First-principles data

α-AlF3(01-12) at its sixfold site, reaction AlCl* + F* + SiCl4(g) → AlCl2* + SiFCl3(g) at a top Al atom (originally bonded to 6 F), 1.92 nm² cell by RPBE//r²SCAN+rVV10 (remark: not checked against measurements; a state may be metastable) -> reaction energy of the ligand's uptake 0.70 eV
HfF4(100) surface, reaction Hf(CH3COO)3* + F* + CH3COOH(g) → Hf(CH3COO)4* + HF(g) at a top Hf atom (originally bonded to 6 F), 1.52 nm² cell by rev-vdW-DF2//r²SCAN+rVV10 (remark: not checked against measurements; a state may be metastable) -> reaction energy of the ligand's uptake 0.96 eV
fluorinated (-111) facet of m-ZrO2 carrying 18.0 F per square nanometre, reaction Zr(tfac)* + F* + Htfac(g) → Zr(tfac)2* + HF(g) (tfac = trifluoroacetylacetonate) at a top Zr atom (originally bonded to 6 F; already out on the surface, 6.4 Å from its lattice site), in a rebuilt form of the surface, 1.33 nm² cell by RPBE//r²SCAN+rVV10 (remark: not checked against measurements; crowded by its periodic images; the surface has many rebuilt forms, and lower ones may exist; the surface is metastable, as it has a lower form) -> reaction energy of the ligand's uptake 0.42 eV
amorphous ZrF4 (a-ZrF4), reaction Zr(py)* + pyridine(g) → Zr(py)2* (py = pyridine) at a top Zr atom (originally bonded to 6 F), 1.39 nm² cell by ωB97M-V//r²SCAN+rVV10 (remark: not checked against measurements; one site of one small amorphous model) -> reaction energy of the ligand's uptake -1.56 eV